compound; symmetry; theory; result
SrMg8Al4; I4/mmm; DFT-r2SCAN; "elastic constant C11 97.0 GPa; elastic constant C12 17.6 GPa; elastic constant C13 28.3 GPa; elastic constant C33 84.4 GPa; elastic constant C44 26.9 GPa; elastic constant C66 33.2 GPa"
Na4GaCl5; C2/m; DFT-r2SCAN; "energy above the ground-state hull 68 meV/atom; cohesive energy (E_coh) 3.17 eV atom⁻¹; D_calc 2.42 g cm⁻³"
Pd8Te2Se; C2/m; DFT-r2SCAN; "Pd–Se nearest-neighbor distance 2.58 Å; Pd–Te nearest-neighbor distance 2.61 Å"
BaTh2S5; P21/c; DFT-r2SCAN; E_g (r2SCAN, no SOC) 2.09 eV
C18H17IO3; P21; r2SCAN+rVV10; splitting of the top two valence bands 0.54 eV
TiNi5Sb; P4/mmm; DFT-r2SCAN; "ε″ (interband, 3 eV) 16; ε″ (interband, 5 eV) 7.9"
Sc6Si2SbSe3; C2/m; DFT-r2SCAN; formation energy from the elements -1.38 eV atom⁻¹
C15H10BF2N3O2; P-1; r2SCAN+rVV10; splitting of the top two valence bands 0.01 eV
YCo2Sn2; P21/m; DFT-r2SCAN; ρλ figure of merit along the worst transport axis 43.0 ×10⁻¹⁶ Ω m²
Cu2Al; Cmcm; DFT-r2SCAN; "average QTAIM charge of Cu -0.78 e; average QTAIM charge of Al 1.56 e"
Tl3TeCl; C2/m; DFT-r2SCAN; E_g (r2SCAN, no SOC) 1.24 eV
C4H6F4O2; P21/c; r2SCAN+rVV10 shifted to the HSE06 gap; "n(589 nm) at 44° from c 1.49; refractive index at 589 nm in a direction 34° from the a axis 1.51; n_b(589 nm) 1.51"
SrCaMnTe3; Cmcm; DFT-HSE06; computed VBM–CBM gap 2.17 eV
SrScGa2Al2; P-3m1; DFT-r2SCAN; "unscreened Drude ħω_p 3.92 eV; minimum unscreened ħω_p over polarizations 3.85 eV; lowest bulk plasmon energy 13.30 eV; opaque-surface solar absorptance α_sol 44 %; daylight transmittance of a 10 nm film 27 %; width of the hyperbolic region 0.00 eV"
GeNTe; Cm; r2SCAN+rVV10; "distance between nearest nitrogen atoms 1.09 Å; Ge–Te nearest-neighbor distance 2.73 Å"
V2Ni5Pt5; C2/m; DFT-r2SCAN; "elastic constant C11 306 GPa; elastic constant C12 180 GPa; elastic constant C13 174 GPa; elastic constant C22 299 GPa; elastic constant C23 185 GPa; elastic constant C33 324 GPa"